{"formula": "Sn2NiFeV2", "sg": "#122", "case": "(110) slab, 6.1 Å thick layer", "xc": "MACE-MPA-0 (machine-learned potential)", "surface energy [J/m²]": 1.42}
{"formula": "BiCuSrS3", "sg": "#63", "case": "neutral Cu on the Sr site (CuSr), relative to the pure elements, supercell of 36 atoms", "xc": "MACE-MPA-0 (machine-learned potential)", "formation energy [eV]": 4.90}
{"formula": "SrNi2Ge", "sg": "P63/mmc", "case": "Pd substituting for Ni, 1 in 16", "xc": "DFT-HSE06", "substitution energy [eV]": -0.61}
{"formula": "Hg4ZnMgSe6", "sg": "#8", "xc": "DFT-PBEsol", "transverse speed of sound in a polycrystal [km/s]": 1.510, "elastic Debye temperature [K]": 168.1}